## ordered Zn0.5Cd0.25Hg0.25Se (I-42m)
HSE06 results
calculated lowest direct bandgap: 1.327 eV
hole effective mass (harmonic mean over directions): 0.232 m_e

## TlFeSe2 (C2/m)
HSE06 results
remark: not the ground state; doubtful: it relaxed to a cell whose proportions differ from the given one's by over 8%
mean density of states in a window of roughly ±0.2 eV centred on EF: 0.160 states/eV per atom

## CoAu2In2 (P-3m1)
PET-OMat-S (machine-learned potential) results
V/N: 20.4 A^3/atom

## Al2SSeTe (P1), P1 configuration, 62% heteroatomic pairs
HSE06 results
remark: doubtful: it includes the strain energy of another functional's geometry
energy difference ΔE with respect to the Cm ordered configuration: -11.66 meV atom⁻¹